Simulation summary

| Formula | Symmetry | System | Functional | Remark | Result |
|---|---|---|---|---|---|
| MnNiCu2 | I-4m2 | - | r²SCAN | - | a-axis lattice constant 3.634 angstrom; c-axis length 7.142 angstrom; mass density 8.476 g/cm^3; mean NN distance 2.548 angstrom; minimum distance between any two atoms 2.548 angstrom |
| TaV2W2Si10 | I4/mmm | Ge atom occupying a Si lattice site (next to 5 Si, 4 V and 1 W), 5% Ge | r²SCAN+SOC | - | density of states within about 0.4 eV of the Fermi energy 0.270 states/eV per atom |
| Fe3Ga2 | R-3m | - | OFR2 | - | magnetic moment 1.28 μB per atom |
| Ba2Pd3AgIn4 | C222 | neutral Pd vacancy (4-fold site), 30-atom cell, from the pure elements | PBEsol | - | E_form 1.13 eV |
| LiPtPd2 | Cmmm | - | HSE06 | - | density of states within about 0.4 eV of the Fermi energy 0.555 states/eV per atom |
| In2ZrTe3 | C2/m | (010) surface plane, 12.8 Å film | vdW-DF3-opt2 | - | EA 4.54 eV |
| V4C2PS | P-6m2 | N atom occupying a C lattice site, 1 in 8 | HSE06 | - | substitution energy -0.53 eV |
| layered lithium niobite | - | Pd atom occupying a Nb lattice site, 1 in 8 | HSE06 | doubtful: the k-points may have missed a band edge, or a crossing of bands | calculated electronic gap between occupied and empty levels 0.173 eV |
| BaPd2Ge | P63/mmc | - | PBEsol | - | elastic modulus C33 94.33 GPa; elastic modulus C44 12.52 GPa; Poisson's ratio from the Hill-averaged bulk and shear moduli 0.343; longitudinal wave velocity of the polycrystalline aggregate 3.614 km/s; transverse sound velocity v_t of the polycrystalline aggregate 1.766 km/s; Debye temperature Θ_D from the average sound velocity 208.2 K |
| Cu8In | I4/mmm | - | PET-MAD-S 1.6 (machine-learned potential) | - | V/N 12.5 Å^3/atom |
| CuSn2Sb3 | Cc | In atom occupying a Sn lattice site (site 2 of 2), 1 in 12 | PBEsol | - | density of states within about 0.4 eV of the Fermi energy 0.193 states/eV per atom |
| CaNbRh | P4/nmm | Zr atom occupying a Ca lattice site, 1 in 8 | PBEsol | - | density of states within about 0.4 eV of the Fermi energy 0.777 states/eV per atom |